Simulation summary

ordered Ga0.75Al0.25As [No. 115] / GFN1-xTB (tight binding) / lowest zone-center optical phonon frequency (negative if imaginary) 54.46 1/cm
tetragonal tungstia [No. 129], -0.5% biaxial strain in the (100) plane / MACE-MPA-0 (machine-learned potential) / strain-induced change in total energy 0.549 meV per atom / average in-plane stress (tensile positive) -1.231 GPa